First-principles data

Crystal, Case, Functional, Remark, Result
"In2O3:As (Ia-3, [As] = 9.5×10²⁰ cm⁻³, 3.12% of In sites)", "periodically repeated neutral dopants, site with 6 O neighbors and point symmetry 1, r2SCAN lattice constants of the pristine host, no SOC", DFT-r2SCAN, "not checked against measurements; another form is close in energy, and other methods may prefer it", shift of the valence band edge on doping (aligned at the host's cores) -0.004 eV; spectral weight kept by the valence band edge 92 %; share of the valence band edge on As 0.1 %
"1.3×10²¹ cm⁻³ Ti-doped SiC (polytype 4H, P63mc, Si-site dopant fraction 2.78%)", "periodic supercell, dopant charge state q = 0, k site next to 4 C, undoped r2SCAN cell parameters, site point group 3m, SOC not included", HSE06 on r²SCAN geometries, "not checked against measurements; another form is close in energy, and other methods may prefer it", shift of the valence band edge on doping (aligned at the host's cores) -0.082 eV; spectral weight kept by the valence band edge 95 %; share of the valence band edge on Ti 1.2 %; shift of the conduction band edge on doping (aligned at the host's cores) -0.072 eV; spectral weight kept by the conduction band edge 89 %; share of the conduction band edge on Ti 23 %
heavily Te-doped GaAlAs2 (P-4m2) with 3.12% substitution on the As sublattice (6.8×10²⁰ cm⁻³), "ordered alloy, neutral dopants in a periodic supercell, undoped r2SCAN lattice parameters, without SOC", DFT-r2SCAN, not checked against measurements, shift of the valence band edge on doping (aligned at the host's cores) -0.053 eV; spectral weight kept by the valence band edge 100 %; share of the valence band edge on Te 2.8 %; shift of the conduction band edge on doping (aligned at the host's cores) -0.044 eV; spectral weight kept by the conduction band edge 99 %; share of the conduction band edge on Te 1.4 %
2H-WS2 (P63/mmc) doped on the S site to F/(F + S) = 6.25% (2.3×10²¹ cm⁻³), "bulk layered host, neutral dopants in periodic supercell geometry, lattice held at undoped r2SCAN+rVV10 values, site sym. m, w/o SOC", LAK on r²SCAN+rVV10 geometries, "not checked against measurements; another form is close in energy, and other methods may prefer it", shift of the valence band edge on doping (aligned at the host's cores) -0.045 eV; spectral weight kept by the valence band edge 95 %; share of the valence band edge on F 0.6 %; spin splitting of the valence band edge (minority minus majority) 0.050 eV; shift of the conduction band edge on doping (aligned at the host's cores) -0.016 eV; spectral weight kept by the conduction band edge 67 %
cubic BN (F-43m) with O on 3.12% of the N sites (2.7×10²¹ cm⁻³), "periodic array of neutral dopants, at the undoped r2SCAN lattice, no spin-orbit coupling", DFT-r2SCAN, not checked against measurements, shift of the valence band edge on doping (aligned at the host's cores) -0.123 eV; spectral weight kept by the valence band edge 99 %; share of the valence band edge on O 1.7 %; shift of the conduction band edge on doping (aligned at the host's cores) -0.136 eV; spectral weight kept by the conduction band edge 97 %; share of the conduction band edge on O 2.4 %
Zn2SnO4 (P4122) doped with Ce on 3.12% of the Zn sites (7.7×10²⁰ cm⁻³), "neutral impurity under periodic boundary conditions, site surrounded by 4 O, cell held at the undoped r2SCAN lattice, without spin-orbit coupling", LAK on r²SCAN geometries, not checked against measurements; the relaxation didn't fully converge, shift of the valence band edge on doping (aligned at the host's cores) -0.035 eV; spectral weight kept by the valence band edge 97 %; share of the valence band edge on Ce 0.1 %; spin splitting of the valence band edge (minority minus majority) 0.000 eV; shift of the conduction band edge on doping (aligned at the host's cores) 0.045 eV; spectral weight kept by the conduction band edge 95 %
"γ-InSe in space group R3m with Zn on 2% of its In sites, N(Zn) = 3.4×10²⁰ cm⁻³", "bulk, neutral dopants in a periodic supercell, site with 3 Se and 1 In neighbors below the layer midplane (along z), pristine r2SCAN+rVV10 lattice constants, 3m site symmetry, SOC neglected", r²SCAN on r²SCAN+rVV10 geometries, "not checked against measurements; another form is close in energy, and other methods may prefer it", shift of the valence band edge on doping (aligned at the host's cores) 0.069 eV; spectral weight kept by the valence band edge 95 %; share of the valence band edge on Zn 1.4 %; shift of the conduction band edge on doping (aligned at the host's cores) 0.033 eV; spectral weight kept by the conduction band edge 99 %; share of the conduction band edge on Zn 0.4 %
MgZnO2 (Pmc21) with Sn on 12.5% of the Zn sites (2.6×10²¹ cm⁻³), "ordered alloy, periodic array of neutral dopants, at the undoped r2SCAN lattice, no spin-orbit coupling", LAK on r²SCAN geometries, not checked against measurements; the host is distorted throughout the cell, shift of the valence band edge on doping (aligned at the host's cores) -0.059 eV; spectral weight kept by the valence band edge 75 %; share of the valence band edge on Sn 0.1 %